tetragonal Rb<sub>2</sub>Ca<sub>2</sub>AsSb (P4mm)
functional: GW (G0W0@PBE)
calculated direct band gap: 2.312 eV

monoclinic Hf<sub>2</sub>ZrGeSi<sub>2</sub>N<sub>8</sub> (C2)
functional: HSE06@PBE
calculated direct band gap: 3.071 eV

orthorhombic MgSiN<sub>2</sub> (Pna2<sub>1</sub>), +2% equibiaxial strain in (010)
functional: HSE06+D4
calculated E<sub>g</sub>: 5.28 eV
expt.: unstrained MgSiN2 (Pna21): band gap 5.6 eV (X-ray emission and absorption)

SnSiO4 (I-4), on the lattice of GeSiO4
functional: PBE
mean nearest-neighbor separation: 1.690 Å
mean Sn-site bond distance (CN = 4): 1.955 Å

orthorhombic In<sub>5</sub>P<sub>2</sub>As<sub>2</sub>Sb (Imm2)
functional: PET-MAD-S 1.6 (machine-learned potential)
Debye temperature from elastic wave velocities: 239.3 K

cubic Ta<sub>3</sub>NbC<sub>4</sub> (Pm-3m)
functional: PBEsol
mean atomic volume: 11.0 Å3/atom

A-type La<sub>2</sub>O<sub>3</sub>
functional: GW (G0W0@PBE)
calculated direct band gap: 5.317 eV
expt.: La2O3 (C-form, Ia-3): optical gap 5.6 eV (film, onset of strong absorption, UV absorption edge)

orthorhombic HfTa<sub>2</sub>TiSi<sub>4</sub> (Pmm2)
functional: r2SCAN
mean atomic volume: 16.1 Å3/atom